DFT results

## Mn2PtO3 in P-3m1, in the unit cell of Mn2NiO3
PBEsol results
net magnetization: 1.25 μB/atom